Br2Cl2Cs2InK in P2/m, #10 | LDA | formation energy: -1.73 eV per atom